{"compound": "Pm-3m VRh3(111) on P63/mmc MoS2(0001)", "method": "r²SCAN+rVV10", "remark": "this method failed a lab check: work of separation", "work of separation [J/m²]": 1.75}
{"compound": "P6₃/mmc MoTe₂ (0001)/Fm3̄m Rb₂O (111) interface", "method": "r²SCAN+rVV10", "work of separation [J/m²]": 0.344, "shortest distance across [Å]": 3.65, "interface dipole [eV]": 2.54}
{"compound": "I4/mmm Ca₂ZnN₂ (001)/I4mm Pb₂ZrTiO₆ (110) [perovskite (100)] heterostructure", "method": "r²SCAN+rVV10 with HSE06 band edges", "valence offset (film less substrate) [eV]": 0.938}
{"compound": "MoSeTe on MoTe2", "method": "r²SCAN+rVV10", "binding energy [meV/Å²]": 17.1, "spacing [Å]": 3.92, "interface dipole [eV]": -0.0443}
{"compound": "Fm3̄m PtIn₂ (110)/Fd3̄m Ti₂C (110) interface", "method": "r²SCAN+rVV10", "work of separation [J/m²]": 3.79, "shortest distance across [Å]": 2.62, "contact potential [eV]": 0.933}
{"compound": "Pmn2₁ Cu₂MgSiS₄ (110)/I4/mmm Ca₄As₂O (001) interface", "method": "r²SCAN+rVV10", "work of separation [J/m²]": 0.645, "shortest distance across [Å]": 2.41, "interface dipole [eV]": 0.824}
{"compound": "Pmmn Ag₃Sn (100)/P4₂/nmc HfO₂ (101) interface", "method": "r²SCAN+rVV10", "remark": "this method failed a lab check: work of separation", "work of separation [J/m²]": 0.700}
{"compound": "Nb (110)/GaTe monolayer", "method": "r²SCAN+rVV10", "unrelaxed work of separation [J/m²]": 1.34, "spacing [Å]": 2.55, "work function of the contact [eV]": 4.69, "change of vacuum level on adding the sheet [eV]": -0.520}
{"compound": "P3̄m1 Sc₂C (0001)/R3m InSe (0001) interface", "method": "r²SCAN+rVV10", "shortest distance across [Å]": 2.62, "interface dipole [eV]": -1.25}
{"compound": "R3̄m RbLuSe₂ (101̄4)/I4̄2d CuGaS₂ (110) heterostructure", "method": "r²SCAN+rVV10 with HSE06 band edges", "valence offset (film less substrate) [eV]": 0.454, "conduction offset (film less substrate) [eV]": 0.925}
{"compound": "R3m InSe (0001) with an I4/m Ti₅Se₄ (110) overlayer", "method": "r²SCAN+rVV10 with HSE06 band edges", "remark": "this method failed a lab check: a barrier's change between two metals on one substrate", "electron barrier [eV]": -0.340, "hole barrier [eV]": 1.46}
{"compound": "W solute in Al at 700 K", "method": "r2SCAN meta-GGA", "volume added per dissolved atom [Å³]": -2.80}
{"compound": "R3̄m Sr₃P₂O₈ (0001)/Fm3̄m Rb₂O (111) heterostructure", "method": "r²SCAN+rVV10 with HSE06 band edges", "valence offset (film less substrate) [eV]": -1.46, "conduction offset (film less substrate) [eV]": 3.33}
{"compound": "Fm3̄m Au (110)/I4̄3d Bi₄Ge₃O₁₂ (110) interface, coincidence cell 3", "method": "r²SCAN+rVV10", "remark": "this method failed a lab check: work of separation", "work of separation [J/m²]": 1.10}
{"compound": "Fm3̄m RbF (100) with a Pm3̄m ScRh₃ (100) overlayer", "method": "r²SCAN+rVV10 with HSE06 band edges", "remark": "this method failed a lab check: a barrier's change between two metals on one substrate", "electron barrier [eV]": 0.725, "hole barrier [eV]": 7.02}
{"compound": "Fm-3m Pd(111) on Pnma CuSbS2(001)", "method": "r²SCAN+rVV10 with HSE06 band edges", "remark": "this method failed a lab check: a barrier's change between two metals on one substrate", "electron barrier [eV]": 0.716, "hole barrier [eV]": 0.924}
{"compound": "Pnma PtSi (100)/I4/mmm NbGa₃ (001) interface", "method": "r²SCAN+rVV10", "work of separation [J/m²]": 2.92, "shortest distance across [Å]": 2.46, "contact potential [eV]": 0.569}
{"compound": "SnSe₂/MgAl₂S₄ heterobilayer", "method": "r²SCAN+rVV10 with HSE06 band edges", "electron barrier from the lower sheet into the upper [eV]": -2.13}
{"compound": "Fm3̄m Pd (100)/P4₂/mmc PtS (101) interface", "method": "r²SCAN+rVV10", "remark": "this method failed a lab check: work of separation", "work of separation [J/m²]": 2.41}
{"compound": "Pnma CaMnO₃ (010)/Pbca HfO₂ (010) interface", "method": "r²SCAN+rVV10", "work of separation [J/m²]": 3.20, "shortest distance across [Å]": 1.81, "interface dipole [eV]": 0.331}
{"compound": "P4mm PbTiO₃ (100)/P3̄m1 La₂O₃ (0001) interface", "method": "r²SCAN+rVV10", "work of separation [J/m²]": 1.59, "shortest distance across [Å]": 1.84, "interface dipole [eV]": 0.257}
{"compound": "F-43m SiC(100) on Pm-3m Ca3SnO(100)", "method": "r²SCAN+rVV10 with HSE06 band edges", "valence offset (film less substrate) [eV]": -1.46, "conduction offset (film less substrate) [eV]": 0.527}
{"compound": "Fm3̄m PbSe (110)/P4₂/nmc HfO₂ (100) heterostructure", "method": "r²SCAN+rVV10 with HSE06 band edges", "valence offset (film less substrate) [eV]": 2.98, "conduction offset (film less substrate) [eV]": -3.01}
{"compound": "P4̄m2 InGaP₂ (112) [zincblende (110)]/Pna2₁ ZnGeN₂ (010) heterostructure", "method": "r²SCAN+rVV10 with HSE06 band edges", "valence offset (film less substrate) [eV]": 1.32, "conduction offset (film less substrate) [eV]": -0.167}